Computed values

TiCoRh (P2/c) was studied in DFT-PBEsol, where its cell volume per atom equals 13 A^3/atom. Within DFT-PBEsol, a Hf substitutional on Zr (HfZr) (site 1 of 2) in ZrCo3B2 (R-3m) (1 out of 6) is found to have a substitution energy E_sub of -0.1 eV. Within r²SCAN+SOC, a Sb substitutional on Sn (SbSn) (site 4 of 4) in Pd3Au4AgSn8 (P-3m1) (1 out of 24) is found to have a DOS near EF (about ±0.4 eV) of 0.346 states/eV per atom. The (110) surface of CaBi2O4 (Fdd2) (8.2 Å film) was studied in BEEF-vdW, where its EA equals 2.3 eV. Within DFT-HSE06, ZrTi3Ni4Ge4 (P-43m) is found to have a Debye characteristic temperature from elastic data of 489.6 K. Within DFT-PBEsol, Mn4FePtNi4(1 1 0) (P4mm) (6.1 Å thick film) is found to have an average distance from each atom to its closest neighbor of 2.433 Å, a vertical distance between the film's topmost and bottommost nuclei of 4.282 Å and a minimum atomic pair distance r_min of 2.364 Å. Within DFT (LDA), a neutral H interstitial in Ga8Te4SeS3 (Pm) (32-atom cell) is found to have a calculated E_LUMO − E_HOMO of 0.000 eV. A F substitutional on O (FO) (4-fold site) in MgCu2O3 (Pmmn) (1 out of 24) was studied in DFT-r2SCAN, where its unit cell dimension a equals 4.020 Å, its b lattice parameter equals 9.426 Å, its unit-cell edge length c equals 3.171 Å, its ⟨d⟩ from the doped site to its 4 NNs equals 2.086 Å and its atomic volume change ΔΩ/Ω0 equals 0.542 %.